DFT results

At the r²SCAN+rVV10 level, the band of the C-C stretch of CH3 bonded to C (mixed with the N-C stretch of CH2 bonded to C and N; rock of CH3 bonded to C; the lower in wavenumber of 2 such; 3 modes per cell) at the reacting site after the step N-H* + Hf(NEtMe)4 → N-Hf(NEtMe)3* + HNEtMe on (NH2 + H)/AlN(10-10) at full coverage (one NH2 atop each surface Al, one H atop each surface N) (0.9 nm² cell) (remark: noisy force constants; the product may have lower forms) shows a longitudinal Cartesian force constant between the bonded atoms of 17.2 eV/Å² and a fraction of the band's vibrational character from the assigned motion of 27 %. According to r²SCAN+rVV10, the band of the O-H stretch of hydrogen-bonded OH bonded to Ga and In (one mode per cell) at the reacting site before the step O-H* + O-AlMe2* → (O)2AlMe* + CH4 (earlier: AlMe3 monomer binds at O-H and loses Me as CH4) on a-InGaZnO4 (6.9 OH/nm²) (1.2 nm² cell) (remark: one small patch, and a learned potential made the glass; noisy force constants) has a longitudinal Cartesian force constant between the bonded atoms of 41.6 eV/Å².